Computed values

We ran HSE06+D3 on ZrS2 (P-3m1, #164) and found that its theoretical band gap is 1.38 eV. Experiment gives it a band gap of 1.7 eV. We ran HSE06 on InOF (Pmn21, #31) and found that its theoretical band gap is 2.91 eV. We ran r2SCAN on Pr3P2Se (P-3m1, #164) (remark: 4f levels left out) and found that its theoretical band gap is 0.00 eV. We ran r2SCAN on YSeCl (Pmmn, #59) and found that its theoretical band gap is 2.75 eV.